DFT results

Q: What does DFT (r2SCAN) give for tetragonal Np$_2$BaCsO$_7$ (No. 123)?
A: The DOS effective mass m$_d$* of the conduction band is 4.5 mₑ, the conduction band effective density of states N$_c$ at 300 K is 2.4e+20 cm⁻³, the E(next same-spin CB) − E(lowest CB) is 0.00 eV, the separation between E$_c$↑ and E$_c$↓ is 0.23 eV, the hole effective mass is 3.2 mₑ and the hole DOS effective mass is 3.2 mₑ.

Q: What does r²SCAN+rVV10 give for triclinic C$_{16}$H$_{13}$CuIN$_2$P (No. 2)?
A: The DOS effective mass m$_d$* of the conduction band is 7.3 mₑ, the conduction band effective density of states N$_c$ at 300 K is 5e+20 cm⁻³, the energy separation between the two lowest conduction bands is 0.09 eV, the hole DOS effective mass is 16 mₑ, the valence band effective density of states N$_v$ at 300 K is 1.6e+21 cm⁻³ and the valence-band separation E$_{v1}$ − E$_{v2}$ is 0.02 eV.